Simulation summary

crystal & symmetry & functional & result \\
\hline
NaSn$_2$As$_2$ & R$\bar{3}$m, rhombohedral & DFT (r2SCAN) & transport spin polarization (negative if minority spins dominate) 0.00 %; lowest intraband plasma frequency over all polarization directions 1.94 eV; maximum directional plasma frequency ω$_p$,max 2.98 eV; ρλ product 34.7 10⁻¹⁶ Ω m²; product of bulk resistivity and mean free path along the most favourable axis 29.2 10⁻¹⁶ Ω m²; (ρλ)_max (worst axis) 55.7 10⁻¹⁶ Ω m² \\
TbAlB$_4$ & Cmmm, orthorhombic & DFT (r2SCAN) & transport spin polarization (negative if minority spins dominate) 0.00 % \\
BiScSe & P4/nmm & r2SCAN+rVV10 & transport spin polarization (negative if minority spins dominate) 0.00 %; root-mean-square band velocity at E$_F$ 7.30 10⁵ m/s; lowest intraband plasma frequency over all polarization directions 1.44 eV; ρλ product 15.3 10⁻¹⁶ Ω m²; product of bulk resistivity and mean free path along the most favourable axis 10.6 10⁻¹⁶ Ω m²; (ρλ)_max (worst axis) 134.3 10⁻¹⁶ Ω m² \\
PaOs2 & C2221 & DFT (r2SCAN) & transport spin polarization (negative if minority spins dominate) 0.00 %; lowest intraband plasma frequency over all polarization directions 1.53 eV; maximum directional plasma frequency ω$_p$,max 1.88 eV; ρλ product 24.0 10⁻¹⁶ Ω m²; product of bulk resistivity and mean free path along the most favourable axis 19.6 10⁻¹⁶ Ω m²; (ρλ)_max (worst axis) 29.3 10⁻¹⁶ Ω m² \\
In$_4$S$_5$ & I4/m, tetragonal & r2SCAN+rVV10 & transport spin polarization (negative if minority spins dominate) 0.00 %; root-mean-square band velocity at E$_F$ 8.19 10⁵ m/s; lowest intraband plasma frequency over all polarization directions 3.17 eV; ρλ product 26.7 10⁻¹⁶ Ω m²; product of bulk resistivity and mean free path along the most favourable axis 16.4 10⁻¹⁶ Ω m²; (ρλ)_max (worst axis) 38.9 10⁻¹⁶ Ω m² \\
MgAlB$_4$ & Cmmm, orthorhombic & DFT (r2SCAN) & transport spin polarization (negative if minority spins dominate) 0.00 %; lowest intraband plasma frequency over all polarization directions 3.19 eV; maximum directional plasma frequency ω$_p$,max 7.57 eV; ρλ product 20.1 10⁻¹⁶ Ω m²; product of bulk resistivity and mean free path along the most favourable axis 10.2 10⁻¹⁶ Ω m²; (ρλ)_max (worst axis) 54.1 10⁻¹⁶ Ω m² \\
HfTaC2 & P4/mmm & DFT (r2SCAN) & transport spin polarization (negative if minority spins dominate) 0.00 %; lowest intraband plasma frequency over all polarization directions 6.44 eV; maximum directional plasma frequency ω$_p$,max 6.97 eV; ρλ product 10.0 10⁻¹⁶ Ω m²; product of bulk resistivity and mean free path along the most favourable axis 9.2 10⁻¹⁶ Ω m²; (ρλ)_max (worst axis) 10.5 10⁻¹⁶ Ω m² \\
CsHg$_2$F$_6$ & Fm$\bar{3}$m, cubic & DFT (r2SCAN) & transport spin polarization (negative if minority spins dominate) 0.00 %; lowest intraband plasma frequency over all polarization directions 2.82 eV; maximum directional plasma frequency ω$_p$,max 2.82 eV; ρλ product 29.4 10⁻¹⁶ Ω m²; product of bulk resistivity and mean free path along the most favourable axis 29.4 10⁻¹⁶ Ω m²; (ρλ)_max (worst axis) 29.4 10⁻¹⁶ Ω m² \\